Simulation summary

Task: estimate the r2SCAN result for a (010)-oriented monoclinic barium diazenide surface (space group C2/c) (4.4 Å film).
Answer: average distance from each atom to its closest neighbor 1.719 Å, film thickness measured between the outermost atomic centers 2.866 Å and smallest interatomic separation 1.224 Å

Q: What does PBE give for neutral interstitial O (O_i) in trigonal ordered MoS0.75Te1.25 (space group P3m1) (36-atom cell, from the pure elements) (remark: doubtful: it includes the strain energy of another functional's geometry)?
A: The defect formation enthalpy ΔH_f is -0.73 eV.

Q: What does PBEsol give for monoclinic Cs2F5GaHLi (space group Cm)?
A: The electron band mass is 1.18 mₑ.

Task: estimate the LDA result for rhombohedral ordered In0.5Ga0.5P0.5As0.5 (space group R3m).
Answer: lattice parameter a 4.035 Å and cell length c 19.96 Å